First-principles data

formula  symmetry  case  functional  average volume per atom [Å3/atom]
Ag₂HgBr₂I₂  P1  (010)-plane biaxial strain: +0.75%  r2SCAN meta-GGA  35.3